{"compound": "PtNiSi2(100) surface", "space_group": "Pmn21", "system": "3.5 Å film", "method": "PET-OMat-S (machine-learned potential)", "surface energy [J/m²]": 1.44}
{"compound": "greenockite (CdS)", "system": "(10-10)-oriented surface, 10.7 Å film", "method": "DFT (PBE)", "remark": "doubtful: it includes the strain energy of another functional's geometry", "surface energy [J/m²]": 0.32}
{"compound": "GaAlAs2(010) surface", "space_group": "Pmc21", "system": "6.9 Å film", "method": "DFT (PBEsol)", "surface energy [J/m²]": 0.69}
{"compound": "WGe2(101) surface", "space_group": "I4/mmm", "system": "9.3 Å film", "method": "DFT (r2SCAN)", "remark": "doubtful: it includes the strain energy of another functional's geometry", "surface energy [J/m²]": 1.57}
{"compound": "WCr2P3(11-20) surface", "space_group": "P-6m2", "system": "6.2 Å film", "method": "DFT (PBE)", "remark": "doubtful: it includes the strain energy of another functional's geometry", "surface energy [J/m²]": 2.39}
{"compound": "delta-TiH2(110) surface", "space_group": "Fm-3m", "system": "7.7 Å film", "method": "WC", "remark": "doubtful: it includes the strain energy of another functional's geometry", "surface energy [J/m²]": 1.84}
{"compound": "MgCoO2(100) surface", "space_group": "Pmn21", "system": "6.6 Å film", "method": "DFT (r2SCAN)", "remark": "not the ground state; doubtful: it includes the strain energy of another functional's geometry", "surface energy [J/m²]": 1.31}
{"compound": "B6As(0001) surface", "space_group": "R-3m", "system": "7.9 Å film", "method": "DFT (PBEsol)", "surface energy [J/m²]": 2.72}
{"compound": "zinc blende GaAs(110) surface", "system": "14.2 Å film", "lab value": "surface energy = 0.86 J/m² (zinc-blende, (110) face)", "method": "DFT (r2SCAN)", "remark": "doubtful: it includes the strain energy of another functional's geometry", "surface energy [J/m²]": 0.72}
{"compound": "Pb3Si5", "space_group": "R3m", "system": "(11-20) surface, 6.4 Å film", "method": "DFT-LDA", "remark": "doubtful: it includes the strain energy of another functional's geometry", "surface energy [J/m²]": 0.68}
{"compound": "wurtzite ZnTe(10-10) surface", "system": "11.3 Å film", "lab value": "ZnTe (F-43m): surface energy = 0.56 J/m² ((110) face, fracture energy, fracture experiments)", "method": "LDA+U", "remark": "doubtful: it includes the strain energy of another functional's geometry", "surface energy [J/m²]": 0.38}
{"compound": "ZnBi2O6(001) surface", "space_group": "P42/mnm", "system": "19.9 Å film", "method": "DFT (PBE)", "surface energy [J/m²]": 1.41}
{"compound": "theta-Al2O3(100) surface", "space_group": "C2/m", "system": "11.6 Å film", "lab value": "Al2O3 (phase not stated): mean surface energy = 0.905 J/m² (face)", "method": "DFT (PBEsol)", "remark": "doubtful: it includes the strain energy of another functional's geometry", "surface energy [J/m²]": 0.77}
{"compound": "Li2PdGa(110) surface", "space_group": "F-43m", "system": "12.8 Å film", "method": "DFT-LDA", "remark": "doubtful: it includes the strain energy of another functional's geometry", "surface energy [J/m²]": 1.12}
{"compound": "Cu2GeTe3(100) surface", "space_group": "Imm2", "system": "4.3 Å film", "method": "SevenNet-0 (machine-learned potential)", "surface energy [J/m²]": 0.19}
{"compound": "HfNi2Si2(100) surface", "space_group": "I4/mmm", "system": "5.6 Å film", "method": "DFT (r2SCAN)", "remark": "doubtful: it includes the strain energy of another functional's geometry", "surface energy [J/m²]": 2.40}
{"compound": "Ag2CuSn(100) surface", "space_group": "Pmn21", "system": "9.2 Å film", "method": "DFT (r2SCAN)", "surface energy [J/m²]": 0.71}
{"compound": "Ta2W(100) surface", "space_group": "Fmmm", "system": "9.7 Å film", "method": "DFT (PBEsol)", "surface energy [J/m²]": 3.42}
{"compound": "CdZnSe2(11-20) surface", "space_group": "R3m", "system": "8.4 Å film", "method": "PET-OMat-S+D3(BJ) (machine-learned potential)", "surface energy [J/m²]": 0.44}
{"compound": "β-Sn(001) surface", "system": "4.0 Å film", "lab value": "Sn (I41/amd): mean surface energy = 0.69 J/m²", "method": "DFT (r2SCAN)", "surface energy [J/m²]": 0.53}
{"compound": "Sr2CN2Cl2", "space_group": "C2/m", "system": "(010) surface, 6.3 Å film", "method": "PET-OMat-S (machine-learned potential)", "surface energy [J/m²]": 0.43}
{"compound": "Ta5VC6(100) surface", "space_group": "C2/m", "system": "6.6 Å film", "method": "DFT-LDA", "surface energy [J/m²]": 1.83}
{"compound": "HfTiSi4(010) surface", "space_group": "Amm2", "system": "5.4 Å film", "method": "PET-MAD-S 1.6 (machine-learned potential)", "surface energy [J/m²]": 2.18}
{"compound": "MgZn3O4(010) surface", "space_group": "Amm2", "system": "4.0 Å film", "method": "MACE-MPA-0+D3(BJ) (machine-learned potential)", "surface energy [J/m²]": 2.64}
{"compound": "IrCoNiSi6(100) surface", "space_group": "Imm2", "system": "7.6 Å film", "method": "DFT (PBE)", "remark": "doubtful: it includes the strain energy of another functional's geometry", "surface energy [J/m²]": 1.52}
{"compound": "Hg2SSe(11-20) surface", "space_group": "P3m1", "system": "8.5 Å film", "method": "DFT-LDA", "remark": "doubtful: it includes the strain energy of another functional's geometry", "surface energy [J/m²]": 0.26}
{"compound": "CdMnTe2", "space_group": "P-3m1", "system": "(11-20) surface, 6.2 Å film", "method": "DFT (PBEsol)", "surface energy [J/m²]": 0.44}
{"compound": "HfReS2Te2", "space_group": "Imm2", "system": "(110) surface, 10.5 Å film", "method": "WC", "remark": "doubtful: it includes the strain energy of another functional's geometry", "surface energy [J/m²]": 0.53}
{"compound": "zinc-blende AlP", "space_group": "F-43m", "system": "(110) surface, 3.9 Å film", "method": "PET-OMat-S (machine-learned potential)", "surface energy [J/m²]": 0.70}
{"compound": "CoNiAl2", "space_group": "P4/mmm", "system": "(110) surface, 6.1 Å film", "method": "EAM (force field)", "surface energy [J/m²]": 2.45}
{"compound": "wurtzite AlSb(11-20) surface", "system": "13.1 Å film", "method": "PET-MAD-S 1.6 (machine-learned potential)", "surface energy [J/m²]": 0.60}
{"compound": "rhombohedral GeTe(11-20) surface", "system": "10.4 Å film", "method": "optB88-vdW", "remark": "doubtful: it includes the strain energy of another functional's geometry", "surface energy [J/m²]": 0.45}